First-principles data

GeSnSSe (R3m, #160), (11$\bar{2}$0)-oriented surface, 8.0 Å thick layer by GGA-PBE -> electron affinity χ 3.9 eV
GaAlAsSb (R3m, #160), neutral point defect V$_\text{Al}$, 28-atom supercell, elemental reference states by GGA-PBEsol -> E$_{form}$ 2.1 eV
PtPd$_{2}$NiGe$_{4}$ (Pm, #6) by PET-OMat-S (machine-learned potential) -> formation enthalpy -0.4 eV atom⁻¹
SnPb$_{3}$O$_{4}$ (I4mm, #107), 2D sheet, 2 monolayers by r²SCAN+rVV10 -> computed min. direct gap 1.780 eV
Bi2SSeTe (R3m), sheet, thickness 1 layer by SevenNet-l3i5+D3(BJ) (machine-learned potential) -> formation enthalpy -0.3 eV atom⁻¹
GeBiSbTe4, neutral Sb vacancy in a sheet, periodic cell with 28 atoms by GGA-PBEsol (remark: doubtful) -> vacuum work function 5.2 eV
Sr3Zn6As2PSb3 (P31m) by GGA-PBEsol -> computed VBM–CBM gap 0.0 eV
ordered Hg$_{0.4}$Zn$_{0.6}$S, (11$\bar{2}$0) thin film, thickness ≈ 8 Å, indices referred to the ordered cell by r²SCAN+rVV10 -> E$_{vac}$ − E$_{VBM}$ 6.1 eV